Formula	Symmetry	Functional	Mean atomic volume [Å^3/atom]
Mn7ZnO12	R-3	PBE+U	10.4